Simulation summary

formula  space group  case  theory  B Bader charge [e]  QTAIM atomic basin volume of B [Å^3]
Ti2N  P42/mnm  B migration by the interstitial mechanism, at the highest saddle for diffusion in three dimensions, B next to 6 Ti, host N displaced off the lattice sites  r2SCAN  -1.83  14.4